r2SCAN predicts that Sr7Ag24AuF48 (#35) has a formation energy of -1.96 eV/atom.
r2SCAN+rVV10 gives Rb2Ba2Te3 (#198) a formation energy of -1.69 eV/atom.